formula  symmetry  method  result  experiment
Na₂Cu₈Se₅  I4/mmm, no. 139  HSE06  computed least direct gap 0.34 eV; density 5.98 g/cm³; energy above competing phases 34 meV/atom  -
ZnTi(BO₃)₂  R3̄, no. 148  r²SCAN  computed least direct gap 3.09 eV  -
SrCaMg₂Si₂  Pmc2₁, no. 26  HSE06  computed least direct gap 0.35 eV  -
CsAgBi₂S₄  Cmc2₁, no. 36  HSE06  computed least direct gap 1.54 eV  -
LiSiON  Pmn21  r²SCAN  computed least direct gap 5.42 eV  -
K₂Ba₂OTe₂  I4/mmm, no. 139  HSE06  computed least direct gap 2.85 eV  -
TlCl₂  I4̄2m, no. 121  HSE06  computed least direct gap 3.45 eV  -
KSnP  P3̄m1, no. 164  HSE06  computed least direct gap 1.30 eV  -
La2Ti2O7  Cmc21  HSE06  computed least direct gap 4.61 eV  La2Ti2O7 (P21): optical gap 4.0 eV
CuAlSi₂N₄  I4̄, no. 82  HSEsol  computed least direct gap 4.14 eV; density 4.36 g/cm³; energy above competing phases 51 meV/atom  -
BaMg₅Sb₄  I4̄m2, no. 119  HSEsol  computed least direct gap 1.15 eV; computed band gap with spin-orbit coupling 0.98 eV; density 4.20 g/cm³; energy above competing phases 36 meV/atom  -
Ba3Si2As4  C2/c  HSE06  computed least direct gap 1.41 eV  -
glaserite-type K₃NaMo₂O₈  P3̄m1, no. 164  HSE06  computed least direct gap 6.08 eV  -
KOH·2H₂O  I4mm, no. 107  r²SCAN+rVV10  computed least direct gap 5.91 eV  -
TiOF₂  R3̄, no. 148  r²SCAN  computed least direct gap 3.46 eV  -
Ra₂Ba₃Br₁₀  Immm, no. 71  HSE06  computed least direct gap 5.71 eV  -